| compound | symmetry | system | method | remark | core-level O 1s binding-energy shift (relative to the mean over O's sites in the perfect crystal) [eV] | initial-state part of the O 1s shift (relative to the mean over O's sites in the perfect crystal) [eV] | final-state (screening) part of the O 1s shift (relative to the mean over O's sites in the perfect crystal) [eV] |
|---|---|---|---|---|---|---|---|
| InGaZnO4 | P2/m, monoclinic | O–Si defect pair (O_{i}–Si_{Ga}), Ga and Zn ordered in rows, charge +1, on the O site with 1 Ga at 1.94 Å and 3 In at 2.21 to 2.23 Å, atom: O with 1 O at 1.44 Å, 1 Si at 1.76 Å and 1 In at 2.26 Å, part of the defect | r2SCAN ΔSCF | such values missed their lab check | 2.55 | 2.02 | 0.53 |